As measured, AlF3 (R-3c) has a density of 3.18 g/cm³ and a cohesive energy of 2067.5 kJ/mol, or 5.3571 eV per atom (298 K, enthalpy of atomisation at 298.15 K). DFT (r2SCAN) predicts that AlF3 (aluminium trifluoride) [I4_132, cubic] has a crystallographic density Dx of 2.25 g/cm^3, a formation energy with respect to competing phases of 138 meV per atom and an atomisation energy per atom of 5.29 eV atom⁻¹.